Calculated properties

Task: estimate the HSE result for cubic Al4 Sc1 Ta1 in No. 216 (remark: doubtful: it includes the strain energy of another functional's geometry).
Answer: energy of formation -0.4 eV/atom

Q: What does GGA-PBEsol give for monoclinic Ba2 Ge3 Pd2 Si3 in No. 5?
A: The bulk modulus is 86 GPa.

Task: estimate the rev-vdW-DF2 result for tetragonal Au1 In3 Ni4 in No. 123 (remark: doubtful: it includes the strain energy of another functional's geometry).
Answer: energy of formation -0.1 eV/atom

Task: estimate the r²SCAN result for hexagonal Ba1 Hg1 Sn1 in No. 187.
Answer: energy of formation -0.7 eV/atom

Q: What does PET-OMAD-S (machine-learned potential) give for SnSi5 in I-4m2?
A: The energy of formation is 0.1 eV/atom.

Task: estimate the r²SCAN result for tetragonal Dy2 In1 O1 Sc1 in No. 123.
Answer: calculated band gap 0.0 eV

Q: What does GGA-PBEsol give for MgCdSe2 in R3m (on the lattice of MgZnSe2)?
A: The calculated smallest direct gap is 1.523 eV.

Task: estimate the GGA-PBEsol result for tetragonal Ru1 Ta2 Zr1 in No. 99.
Answer: volume 17 Å³/atom

Task: estimate the HSE result for trigonal N1 Sc2 in No. 164.
Answer: lowest optical phonon at the zone centre (negative if imaginary) 207.7 cm⁻¹

Q: What does GGA-PBEsol give for tetragonal Al5 Ni1 Pd4 in No. 123 (same cell size and shape as NiCu₄Al₅)?
A: The resistivity from phonons at 300 K (in the basal plane) is 5.862 μΩ cm, the resistivity from phonons at 300 K (along c) is 7.565 μΩ cm, the electron-phonon coupling constant λ is 0.340 and the electrons' mean free path at 300 K is 17.36 nm.

Q: What does r²SCAN give for trigonal C4 Mo1 Si1 W2 in No. 156?
A: The lattice constant a is 3.128 Å, the lattice constant c is 11.44 Å, the density is 9.244 g/cm³ and the mean distance to the nearest neighbour is 1.961 Å.

Task: estimate the SevenNet-l3i5 (machine-learned potential) result for tetragonal Cu2 O2 Sr1 in No. 141.
Answer: energy of formation -1.4 eV/atom